DFT results

alpha-gallium mononitride, Fe-for-Ga substitution adjacent to a Sc-for-Ga substitution, charge 0, spin 5/2, about C1 symmetry, nucleus: Ga with 4 N at 1.94 to 1.96 Å, 3.2 Å from the atom with the most spin / PBEsol on HSE06 geometries (remark: the isotropic part lacks core polarization) / isotropic ⁶⁹Ga hyperfine coupling a: 10.4 MHz / axial ⁶⁹Ga hyperfine coupling b (A∥ = a + 2b): 1.42 MHz